Computed values

compound & system & functional & remark & result \\
\hline
amorphous fluorinated silicon oxide (SiOF) with 7 at.% fluorine (simulation cell Si36F8O68) & reaction Si-O + HBr → Si-Br + H-O of one molecule with one Si-O bond, at one 1.62 Å bond picked as typical, with the attacked Si bonded to 4 O, and the leaving O to 2 Si at an angle of 142° to the bond & rev-vdW-DF2 on r2SCAN+rVV10 geometries & not checked against measurements; the glass is a bond-switching model & energy of the pre-reaction complex relative to the gas-phase molecule and the bare glass -0.41 eV \\
bare GaN(10-10) surface & ordered monolayer of C6H6O (R-OH → RO* + H*, R = phenyl, H* on a surface anion), 2.43 molecules per nm², 2 per cell & rev-vdW-DF2 & - & average number of molecule–surface bonds 1.5 per molecule; average O(molecule)–Ga(surface) bond distance 1.93 Å; length of the bond between the molecule's carbon atom and the surface gallium atom 2.28 Å \\
ZrO2 (polar orthorhombic, No. 29) doped with Si and Ti on 3.12% and 3.12% of the cation sites respectively & stress-free, one quasi-random Zr30SiTiO64 cell, uniform polarization reversal with oxygen crossing the cation planes, through Pbcm & HSE06 on r2SCAN+rVV10 geometries & the polar phase is strongly distorted & calculated energy band gap (at the transition state) 4.81 eV \\
interstitial O near the interface of amorphous Al2O3 on amorphous In3GaZn2O8 & 5.6 Å into the amorphous Al2O3 from interface 1, bonded to 1 Al + 1 O at charge 0, bonded to 3 Al at charge -2, Fermi level at the VBM of amorphous In3GaZn2O8, against O2 molecules & HISS & one site in one model; not checked against measurements & defect formation energy in charge state 0 0.88 eV; defect formation energy in charge state -2 6.04 eV \\
gaseous Hf(NiPr2)(OMe)3 & name: (diisopropylamido)trimethoxohafnium & G0W0@ωB97X-D3(BJ)//ωB97X-D3(BJ) & not checked against measurements & binding energy of occupied level 13, counted from the highest, with levels of like energy grouped 14.4 eV; binding energy of occupied level 14, counted from the highest, with levels of like energy grouped 14.8 eV; binding energy of occupied level 15, counted from the highest, with levels of like energy grouped 15.1 eV; binding energy of occupied level 16, counted from the highest, with levels of like energy grouped 15.3 eV; binding energy of occupied level 17, counted from the highest, with levels of like energy grouped 15.3 eV; binding energy of occupied level 18, counted from the highest, with levels of like energy grouped 15.7 eV \\
the aqueous cleavage of the Si-Si bond of Si(OH)3-SiH2CH3 (a cluster model of carbon-doped silicon) by HF2⁻ & 3 further explicit waters, etchant at 1 mol/L, associative path & ωB97M-V/C-PCM//B3LYP-D4 & this method missed its lab check; the change with temperature is unreliable & per-bond log10 TST rate (rate in s⁻¹) for 1 M etchant at T = 80 °C -1.2 \\
amorphous In-Ga oxide (In:Ga = 1:2) & In atom (bonded to 5 O; 3.12 Å from the defect) at an O vacancy holding one H (charge +1; as H on metal; the missing O was bonded to 2 In and 1 Ga; nearest metals Ga at 1.9 Å, In at 2.7 Å, Ga at 3.0 Å, Ga at 3.2 Å and In at 3.2 Å) & HSE06 on r2SCAN geometries & such values missed their lab check, which had only other elements; a learned potential made the glass & ¹¹⁵In quadrupolar coupling constant C_Q 208 MHz \\
the gas-phase oxidative addition RhCl(CO) + HBr → RhHBrCl(CO) & - & ωB97X-D3(BJ) & - & ΔS of reaction at 1 bar and 298 K -131.5 J/(mol K); ZPE contribution to the enthalpy of reaction 9.8 kJ/mol \\